formula, space group, case, theory, remark, κ_lat perpendicular to c at room temperature [W/m·K], lattice thermal conductivity along the c axis at room temperature [W/m·K]
4H-SiC, P63mc, "Au on Si's site, 4H polytype, hexagonal (h) Si site, charge -1, 2 unpaired electrons, no free-carrier scattering, 1e20 defects/cm³", HSE06 (partly with r²SCAN force constants) + T-matrix and Boltzmann transport, "the same calculation in r2SCAN missed its lab check on dopants that give free carriers; the defect's scattering is probably a little low; leaves out scattering by the defect's spin or reorientation; from a small supercell, whose images affect the defect strongly; the force constants are rough", 104, 101